Computed values

Formula; Case; Theory; Remark; Potential energy change at 13.94 fs [eV]; Potential energy change at 25.82 fs [eV]; Potential energy change at 40.99 fs [eV]; Potential energy change at 58.67 fs [eV]; Potential energy change at 79.24 fs [eV]; Potential energy change at 103.26 fs [eV]
initially bare amorphous HfO2, then modified (O replaced by 2 Cl: 2.5 per nm²); recoil ejection of HfCl from the surface, kick along the outward normal to the group HfCl as a whole with ligands that it shared with its neighbours, which has 3 Hf-O, 3 Hf-Cl and 1 Cl-Hf bonds to the surface and whose Hf lies 3.63 Å below the highest atom, 1.19 nm² cell at 0 K, one trajectory after a recoil of 19.79 eV; r2SCAN molecular dynamics; "may be off, as the trajectory didn't conserve energy well; a learned potential made the glass"; 2.48; 5.14; 7.57; 9.22; 10.22; 10.91